First-principles data

[r²SCAN] orthorhombic diniobium carbide (Nb2C) [Pnma], vanadium-on-Nb substitution (site 2 of 2), 1 in 16: cell length a = 10.91 Å, cell parameter along the b axis = 3.082 Å, c = 4.956 Å, avg. dopant–NN distance (3 neighbors) = 2.104 Å, per-atom volume change ΔV/V_0 = -1.369 %
[r²SCAN] orthorhombic Al3BP3As [Pmm2]: volume = 18.7 Å³/atom
[HSE] ScPtAgIn, thin film exposing the (110) face, about 12 Å thick: workfunction = 4.11 eV
[GGA-PBEsol] tetragonal CeCoGe [P4/nmm], (100) surface, 4.1 Å film: spin polarization near the Fermi level = 59.64 %, highest spin moment of any atom = 0.306 μ_B
[GGA-PBEsol] orthorhombic Ir6NiGa5 [Immm]: formation energy from the elements = -0.33 eV atom⁻¹
[GGA-PBEsol] trigonal ordered In0.25Al0.75As0.125Sb0.875 [P3m1], Ge_In defect (next to 3 As and 1 Sb), 1 in 6: substitutional energy = 1.09 eV
[r²SCAN] orthorhombic ordered Cs2N3Br0.5Cl0.5 [Cmmm]: formation energy from the elements = -0.88 eV atom⁻¹
[GGA-PBEsol] tetragonal ordered FeGa0.2Al0.8 [P4/mmm], (110) surface, 4.0 Å film: mean distance to the closest neighbouring atom = 2.527 Å, slab thickness between the outermost nuclei = 2.831 Å, min. internuclear distance = 2.504 Å